DFT results

[GGA-PBEsol] Y6ZnSe5 [C2/m] (remark: without LO-TO splitting): highest optical phonon frequency at Γ = 207 1/cm
[HSE] (001) Ge₃Ni₂Zr surface [I4/mmm], 11.9 Å slab: work function Φ = 5.3 eV
[HSE] (010) Cu₂HfRb₂Te₄ surface [C2/m], 8.3 Å slab: electron affinity (EA) = 2.5 eV
[DFT-LDA] Nb₂Se₆Ti [C2/m], 2D form, 1L (remark: doubtful: it includes the strain energy of another functional's geometry): ΔH_f = -0.9 eV/atom